Calculated properties

With r2SCAN, we obtain for tetragonal intermetallic Y₃Rh₂Ga (space group P4/mmm) a reflectance (450 nm) of 45 %, a reflectance (550 nm) of 45 %, a reflectance (633 nm) of 52 % and a reflectance (650 nm) of 54 %.

Calculations on C21H16FN (space group P-1) with r²SCAN+rVV10 yield a volume of 9.3 Å³/atom.

With r2SCAN, we obtain for Ba2Pt4AgGe3 (space group P-4m2) a permittivity at 633 nm (ε1) of -1.5 and a permittivity at 633 nm (ε2) of 13.

With r²SCAN+rVV10, we obtain for K3USe4 (space group P2/c) a largest spin moment within a sphere of 1.34 μB.